SrAlSiH, (11-20)-oriented slab, around 8 angstroms thick, outermost hydrogen swapped out for chlorine / DFT (PBEsol) / ionization energy 4.39 eV
SrTl2O2 [R-3m, No. 166], atomically thin sheet, 1-layer / HSE06+D3 / ionization energy 5.62 eV